Simulation summary

According to a mean-field microkinetic model on rev-vdW-DF2 (worse than guessing on published processes), thermal ALD of RuSi on Ru/Si-terminated CsCl-type RuSi(110) from Ru(C6H6)(chd), then SiH4, then H2 (doses: 10 Pa for 2 s then 100 Pa for 10 s then 100 Pa for 10 s, with 5 s purges, chd: 1,3-cyclohexadiene) (remark: this model missed its lab check; growth from the precursor alone may be false; the model has no sink for the precursor's carbon, so any that stays limits growth; no growth of RuSi, with solid SiC favoured; that may be false, as this functional puts deposition too far uphill) has a net Ru growth per cycle (300 °C) of 0.00 atoms/nm² and a net Si growth per cycle (300 °C) of 0.0072 atoms/nm².
At the hybrid DFT (HSE06) level, Ga on Si's site next to Zr on Si's site in alpha-quartz SiO2 (P3221) (charge 0, spin 1/2, about C1 symmetry, nucleus: Si with 4 O at 1.60 to 1.62 Å, 4.18 Å from the atom with the most spin) (remark: HSE06, which gave the structure, may spread the hole too far; the isotropic part lacks core polarization) shows an isotropic ²⁹Si hyperfine coupling a of -0.26 MHz and an axial ²⁹Si hyperfine coupling b (A∥ = a + 2b) of -0.23 MHz.
According to LC-ωPBE-D3(BJ)/SMD//B3LYP-D4 with no outer waters and a literature proton hydration energy, the aqueous equilibrium [TaO(C2H4NO2)(OH)3]⁻ + H2O ⇌ [TaO(C2H4NO2)(OH)4]²⁻ + H⁺ (ligand, in any protonation state: glycinate) (remark: the same calculation in ωB97M-V/SMD missed its lab check; the method's mean absolute error on like measurements is 4.1 log units) has a pKa at 25 °C of 18.5.
At the CCSD(T)//ωB97X-D3(BJ) level, the gas-phase dissociative electron attachment e⁻ + TeCl(OtBu) → TeCl + OtBu⁻ (remark: not checked against measurements) shows a thermochemical threshold energy at 0 K of 0.53 eV.
According to harmonic transition-state theory on rev-vdW-DF2, MoOCl3* dissociation to MoCl3* + O* on O/Mo(110) with an initial coverage of 10.7 O atoms/nm² (cell cross-section 1.12 nm^2) (remark: this method missed its lab check on clean surfaces' barriers; the layer rearranges into a higher form than its reference, and a lower one may exist; an adsorbed state may be short-lived; it may split as it lands; a ligand has nearly left the adsorbed molecule; the layer has a lower arrangement that the search missed; the barrier may be far too high, as the path may not begin at the reactant's lowest pose; only an estimate, as no saddle converged; may be too fast, as any rise to the separated fragments isn't counted) has a log10 of the forward rate constant in s⁻¹ (200 °C) of -5.8, a log10 of the forward rate constant in s⁻¹ (300 °C) of -2.6 and a log10 of the forward rate constant in s⁻¹ (400 °C) of -0.3.
At the hybrid DFT (HSE06) level, vanadium incorporated on the Y sublattice in bixbyite Y2O3 (charge -1, spin 3/2, on the Y site with 6 O at a mean 2.28 Å, about S6 symmetry, nucleus: O with 3 Y at 2.22 to 2.28 Å and 1 V at 2.27 Å, 2.27 Å from the atom with the most spin, mean of 6 alike) shows an isotropic ¹⁷O hyperfine coupling a of 1.23 MHz, an axial ¹⁷O hyperfine coupling b (A∥ = a + 2b) of 0.69 MHz, a quadrupole coupling eQVzz/h of ¹⁷O of -1.73 MHz, a field-gradient asymmetry η of 0.06, a net spin on the atom (in its Voronoi cell) of 0.033 electrons and a net s spin on the atom (in its PAW sphere) of -0.001 electrons.
According to r2SCAN+rVV10, an α-In2Se3-type monolayer of AlInS2Se (S-Al-Se-In-S from the bottom) (the polar form is the one with its fourfold metal below, uniform polarization reversal at fixed lattice, starting with the fourfold metal below and sixfold above, s is the path length over all atoms) (remark: not checked against measurements) has an energy relative to the start at s = 2.5 Å of 114.6 meV per 5-atom cell, an energy relative to the start at s = 2.87 Å of 157.5 meV per 5-atom cell, an energy relative to the start at s = 3.24 Å of 182.7 meV per 5-atom cell, an energy relative to the start at s = 3.58 Å of 186.8 meV per 5-atom cell, an energy relative to the start at s = 3.97 Å of 174.0 meV per 5-atom cell and an energy relative to the start at s = 4.33 Å of 157.0 meV per 5-atom cell.
At the rev-vdW-DF2 level, the reaction Al(acac)Cl2* → AlCl2* + acac* on Al/Cu-terminated η2-CuAl(001) (axes b < c < a) (acac: acetylacetonate) (remark: this method missed its lab check; the saddle has no imaginary mode on a rigid slab; the barrier may be too low, as DFT didn't follow the whole path) shows an activation barrier from the adsorbed reactant of 1.52 eV and an energy of the transition state relative to the gas-phase reactant of -0.86 eV.
At the r2SCAN+rVV10 with spin–orbit coupling level, Al interstitial inside the layer of free-standing monolayer 2H-WS2 (remark: the same atoms are lower as another defect; such values missed their lab check) shows a transition level above valence band (0/-1) of 1.21 eV, a transition level below conduction band (0/-1) of 0.50 eV and a transition level relative to the vacuum level (0/-1) of -4.51 eV.
According to ωB97M-V/SMD//B3LYP-D4, the F⁻/NH4⁺ etching of the Ge-H bond of the GeH2(SiH3)-H cluster (model for SiGe) in water (3 additional explicit water molecules, 1 M preassociated etchant, direct pathway without adduct formation) (remark: this method missed its lab check; ωB97M-V's barriers for Ge and SiGe are far above those from measured etch rates) has a Gibbs energy barrier at 25 °C (largest rise from the reactants or any minimum reached first) of 144.3 kJ/mol and a log10 of the Eyring rate per bond in s⁻¹ (25 °C, 1 mol/L of preassociated etchant) of -12.5.
At the HSE06 on r2SCAN geometries level, an O atom (bonded to 3 In; 3.78 Å from the defect) at an O vacancy holding two H (charge +2; as one H on metal and a hydroxyl; the missing O was bonded to 2 In, 1 Ga and 1 Zn; nearest metals Zn at 1.8 Å, Ga at 1.9 Å, In at 2.8 Å, In at 2.8 Å and In at 3.2 Å) in amorphous In-Ga-Zn oxide (In:Ga:Zn = 3:2:1) (remark: such values missed their lab check; a learned potential made the glass) shows a quadrupole coupling C_Q of ¹⁷O of 5.23 MHz.
According to r2SCAN+rVV10, a neutral Sb atom on Si's site in clean Si(001)-2×1, with its top layer of P (2.36 nm² cell) (remark: this method missed its lab check; a carrier lies partly on the slab's underside; a state is metallic, and so sensitive to the k-mesh) has a segregation energy from the ninth atomic layer to the second atomic layer (negative if favourable) of -0.56 eV, a segregation energy from the ninth atomic layer to the third atomic layer (between the dimer rows) (negative if favourable) of -0.33 eV, a segregation energy from the ninth atomic layer to the fourth atomic layer (between the dimer rows) (negative if favourable) of -0.22 eV, a segregation energy from the ninth atomic layer to the fourth atomic layer (under a dimer row) (negative if favourable) of 0.10 eV and a segregation energy from the ninth atomic layer to the sixth atomic layer (negative if favourable) of -0.03 eV.
According to ωB97M(2) with measured sublimation enthalpies, the reaction Ir(C2H4)2(acac)(g) + 43/2 O3(g) → Ir(s) + 7 CO2(g) + 2 CO(g) + 43/2 O2(g) + 15/2 H2O(g) (acac: acetylacetonate) (remark: the same calculation in ωB97M-V missed its lab check) has a reaction enthalpy at 298 K of -85.48 eV.
According to DFT (r2SCAN), a PKA on the N sublattice of BN (h-BN structure, bonded to 3 B, 192-atom cell, 0 K, r2SCAN+rVV10 lattice parameters, PKA direction [-0.1 -0.52 0.62 1] in four-index notation, 77° off-bond, 1.2 Å impact parameter on the B atom 3.0 Å ahead, individual trajectory, recoil energy 24.8 eV) (remark: not checked against measurements) has an energy stored in the relaxed damage of 9.35 eV.
According to HSE06 on r2SCAN geometries, an O atom (bonded to 4 In at 2.19 to 2.34 Å) in amorphous In-Ga-O with In:Ga = 3:1 (defect-free quenched configuration #5) (remark: such values missed their lab check; a learned potential made the glass) has a quadrupole coupling C_Q of ¹⁷O of 3.64 MHz.
At the RPBE level, a single Mn adatom at a close-packed step of Pt(100) shows an energy at the step's foot relative to the terrace of -0.205 eV.
According to DFT (PBEsol), diffusion of the pair of substitutional S and a vacancy on Si sites along the coincidence interface of tetragonal MoSi2(110) with N-terminated TiN(111) (coincidence-site match of 4:9 surface cells, θ = 0.1°, TiN strain 0.9%, 0.6%) (remark: the same calculation in r2SCAN missed its lab check; an idealized interface) has a migration barrier (along [-111]) of 1.82 eV, a migration barrier (in the plane, perpendicular to [-111]) of 1.82 eV, a migration barrier in the easiest direction minus the bulk's of 0.70 eV and a migration barrier in the easiest direction minus the bulk's, plus the segregation energy of -0.52 eV.
According to ωB97M-V//r2SCAN+rVV10, the reaction Hf(OCH3)* + F* + CH3OH(g) → Hf(OCH3)2* + HF(g) at the added Hf atom (originally bonded to 6 F) on HfF4(100) with one added HfF4 unit (1.52 nm² cell) (remark: not checked against measurements) has a reaction energy of the ligand's uptake of 0.02 eV.
At the PBE0-D3(BJ)//ωB97X-D3(BJ) level, the gas-phase dissociative ionization e⁻ + CoFCl(tmeda) → CoCl(tmeda)⁺ + F + 2 e⁻ (tmeda: tetramethylethylenediamine) (remark: not checked against measurements) shows a thermochemical threshold energy at 0 K of 10.47 eV.
According to r2SCAN molecular dynamics, one impact of a neutral 25 eV He atom on Si(100)-(2×1) with Cl-saturated dimers (1 Cl on each dimer Si) (normal incidence, aimed 0.1 Å from the highest Si atom, on a line passing 0.75 Å from an Cl 1.9 Å above the top and 0.10 Å from an Si at the top, slab at 0 K, depths below the host's highest atom, negative above it) (remark: one trajectory, not a mean) has a kinetic energy of the slab (at 61.6 fs) of 6.92 eV, a kinetic energy of the slab (at 103.4 fs) of 3.89 eV and a kinetic energy of the slab (at 523.4 fs) of 2.99 eV.
According to rev-vdW-DF2, the band of the symmetric N-C stretch of CH3 bonded to N (3 modes per cell) at the reacting site after the step O-H* + Hf(NMe2)4 → O-Hf(NMe2)3* + HNMe2 on fully OH-covered Si-face 4H-SiC(0001) surface (one OH on each surface Si) (supercell cross-section 1.0 nm²) (remark: an idealized termination; the product may have lower forms) has a harmonic wavenumber (intensity-weighted mean) of 933 cm-1.
At the DFT (r2SCAN) level, B on Si's site near the interface of SiO2 on Si(001) (model 3) (3.5 Å into the Si from interface 1) (remark: one site in one model; shallow levels aren't counted) shows a stable charge across the gap of Si of -1 e.
According to harmonic transition-state theory on RPBE//rev-vdW-DF2, the reaction Ru(cyclo[CH2CHCHCHCHCH])(C6H6)* → Ru(C6H6)* + cyclo[CH2CHCHCHCHCH]* on Ru(0001) (remark: an adsorbate's ring lies on the surface, and has nearly left its metal; the barrier may be far too high, as the path may not begin at the reactant's lowest pose) has a log10 of the forward rate constant in s⁻¹ (200 °C) of 12.5, a log10 of the forward rate constant in s⁻¹ (300 °C) of 12.8 and a log10 of the forward rate constant in s⁻¹ (400 °C) of 13.1.
According to ωB97M-V/SMD//B3LYP-D4, the aqueous cleavage of the Si-O bond of Si(OH)F2-OSiH3 (a cluster model of SiO2) by acid hydrolysis with H3O⁺ (4 further explicit waters, etchant at 1 mol/L, associative path) (remark: this method missed its lab check; probably too high, as the hydronium must stay beside the bond) has a Gibbs energy of the reactant complex relative to the separated reactants (25 °C) of 22.4 kJ/mol, a Gibbs energy of the first transition state relative to the separated reactants (Si-O forms, 25 °C) of 50.7 kJ/mol, a Gibbs energy of the first intermediate relative to the separated reactants (adduct, 25 °C) of 37.5 kJ/mol, a Gibbs energy of the second intermediate relative to the separated reactants (adduct, 25 °C) of 52.0 kJ/mol, a Gibbs energy of the third intermediate relative to the separated reactants (adduct, 25 °C) of 54.1 kJ/mol and a Gibbs energy of the fourth transition state relative to the separated reactants (Si-O breaks, 25 °C) of 61.5 kJ/mol.
At the DFT (r2SCAN) level, substitutional titanium on an zirconium site in a-Zr41Si11N48 (arithmetic mean over sites) (remark: not checked against measurements; a learned potential made the glass; sites were chosen for an easy hop of the host's atom) shows a binding energy to a neighbouring Zr vacancy (positive if they attract) of -0.15 eV, a barrier to hop into a neighbouring Zr vacancy of 1.77 eV and an activation energy of the vacancy hop relative to Zr's own (barrier difference less binding) of -0.05 eV.
According to G0W0@ωB97X-D3(BJ)//ωB97X-D3(BJ), gaseous ZrCl4(thf) (name: tetrachloro(tetrahydrofuran)zirconium) (remark: not checked against measurements) has a binding energy of occupied level 19 (counted from the highest, with levels of like energy grouped) of 20.9 eV, a binding energy of occupied level 20 (counted from the highest, with levels of like energy grouped) of 23.9 eV, a binding energy of occupied level 21 (counted from the highest, with levels of like energy grouped) of 24.2 eV, a binding energy of occupied level 22 (counted from the highest, with levels of like energy grouped) of 24.3 eV, a binding energy of occupied level 23 (counted from the highest, with levels of like energy grouped) of 24.8 eV and a binding energy of occupied level 24 (counted from the highest, with levels of like energy grouped) of 26.1 eV.
At the B3LYP-D4/C-PCM with 12 explicit outer waters level, aqueous [Ga(NO3)3(H2O)3] (octahedral, singlet, ligand bound by 3 O; ligand, in any protonation state: nitrate) shows a mean bond length from Ga to the ligand's O of 2.029 Å, a mean bond length from Ga to water of 1.973 Å, a number of hydrogen bonds donated to the outer waters of 5 and a number of hydrogen bonds accepted from the outer waters of 7.
According to DFT (r2SCAN), the O self-interstitial next to the O self-interstitial in monoclinic ZrO2 (No. 14) (charge +1, at a 3-fold site of O, C1 symmetry, local vibrational mode: the highest of 2, mainly a stretch of O-O) (remark: its lab check passed, but had no case like this) has a harmonic wavenumber of 946 cm-1, a harmonic wavenumber (¹⁸O in place of ¹⁶O at both of the defect's O) of 922 cm-1 and a harmonic wavenumber (¹⁸O in place of ¹⁶O at an O 1.39 Å from the defect's O) of 916 cm-1.
According to rev-vdW-DF2//r2SCAN+rVV10, WF6(ads) on diamond(111) with one C–H bond per topmost C atom (adsorbed without dissociation, 1.14/nm²) (remark: not checked against measurements; the gap nearly closes, so it's sensitive to the cell and method) has an adsorption energy (negative if bound) of -0.38 eV.
According to DFT (r2SCAN), a Ga atom (bonded to 4 O; 3.11 Å from the defect) at interstitial H (charge -1; as H on metal; nearest metals Zn at 1.6 Å, Zn at 1.8 Å, Ga at 3.1 Å, Ga at 3.2 Å and Zn at 3.3 Å) in amorphous Ga-Zn-O with Ga:Zn = 1:1 (remark: such values missed their lab check; a learned potential made the glass; usually not the lowest form at this charge) has a quadrupole coupling C_Q of ⁷¹Ga of 13.7 MHz and a field-gradient asymmetry η of 0.26.
According to PBEsol on HSE06 geometries, Mn incorporated on the Ti sublattice in tetragonal SrTiO3 (No. 140) (charge -1, spin 2, about C1 symmetry, nucleus: Ti with 6 O at 1.83 to 2.04 Å, 3.91 Å from the atom with the most spin) (remark: hardly checked against measurements for such a metal; some of the distortion may be the host's own) has an isotropic ⁴⁷Ti hyperfine coupling a of -0.81 MHz and an axial ⁴⁷Ti hyperfine coupling b (A∥ = a + 2b) of -0.30 MHz.
At the DFT (r2SCAN) level, nitrogen substituting for oxygen near the interface of amorphous Al2O3 on amorphous InGaZn4O7 (d = 2.3 Å from interface 1 into a-Al2O3, local coordination 4 × Al) (remark: one site in one model; a metastable level in HSE06; the glass itself may hold the carrier; the same calculation in HSE06 missed its lab check) shows a transition level above valence band of amorphous InGaZn4O7 (+1/0) of 0.69 eV.